bixbyite-type Sm<sub>2</sub>O<sub>3</sub>, at 300 K by DFT-r2SCAN => lattice thermal conductivity including grain-boundary scattering (100 nm grains) 5.0 W m⁻¹ K⁻¹, C<sub>V</sub> 2.11 MJ/(m³ K), heat-capacity-weighted anharmonic linewidth-to-frequency ratio in percent 1.5, size of cubic forces relative to harmonic forces in per cent for classical thermal motion 15